Calculated properties

* freestanding (010)-oriented ZrO2 thin film 6 cation layers thick, cut from the ferroelectric orthorhombic Pca2_1 phase, polar axis ∥ c, surface O-to-F exchange (2 F per O) at a coverage of 1 exchanged O per 27 Å² on each face: r2SCAN on r2SCAN+rVV10 geometries (remark: not checked against measurements) surface energy σ (mean of both faces, relative to the crystal and free HF and H2O at 0 K) 0.31 J/m^2, excess energy over the bulk monoclinic (P21/c) polymorph and free HF and H2O molecules at 0 K 135.4 meV per cation, bulk energy difference ΔE, parent phase minus monoclinic (P21/c) phase 50.0 meV per cation, ΔE per O → 2 F exchange vs. the bare slab (HF in, H2O out, negative if favorable) -2.604 eV, absolute electrostatic potential energy difference between the vacuum regions on either side of the slab 0.00 eV
* free-standing (111) slab of monoclinic (P21/c) HfO2 with 2 cation layers, adsorbate-free: r2SCAN on r2SCAN+rVV10 geometries (remark: not checked against measurements) surface energy σ (mean of both faces) 1.46 J/m^2, energy with respect to the bulk monoclinic (P21/c) phase 1104.1 meV per cation, absolute electrostatic potential energy difference between the vacuum regions on either side of the slab 0.00 eV
* antipolar o-Hf0.5Zr0.5O2 (211) film (Pbca, freestanding, 5 cation layers thick), 4 H2O adsorbed on each side of the slab per 90 Å² cell, Hf and Zr on alternating planes, indexed to a 10.0 × 5.2 × 5.1 Å bulk cell: LDA on r2SCAN+rVV10 geometries (remark: the same calculation in r2SCAN+rVV10 missed its lab check) surface energy σ (mean of both faces, relative to the crystal and free H2O at 0 K) 0.23 J/m^2, adsorption energy per H2O relative to the bare film (negative if favorable) -1.769 eV
* free-standing rs-GaN(110) (bulk space group Fm-3m, thickness of 3 cation layers), adsorbate-free: PBEsol on r2SCAN+rVV10 geometries (remark: not checked against measurements; unsure, as the film's gap is nearly or fully closed in r2SCAN+rVV10) surface energy σ (mean of both faces) 2.22 J/m^2, ΔE vs. bulk WZ (P63mc) 2036.7 meV per cation, absolute electrostatic potential energy difference between the vacuum regions on either side of the slab 0.00 eV